Simulation summary

Task: estimate the r²SCAN result for Ta2Mo2Ge3Si5 (#38).
Answer: mean density of states in a window of roughly ±0.4 eV centred on E_F 0.262 states/eV per atom

Task: estimate the DFT-LDA result for ZnCdNi4O8 (#216).
Answer: mean atomic volume 9.9 Å3/atom

Q: What does PBE+U give for KCdMnF6 (#74)?
A: The mean atomic volume is 15.7 Å3/atom.

Q: What does GGA-PBEsol give for zinc-blende AlP (F-43m)?
A: The ⟨ε_∞⟩ is 8.340, the directionally averaged long-wavelength refractive index is 2.888 and the optical birefringence (extraordinary minus ordinary) is 0.000.
As measured, AlP (F-43m) has an electronic permittivity of 7.5 (sphalerite, derived from refractive index measurements) and a refractive index of 3 (zincblende, 300 K).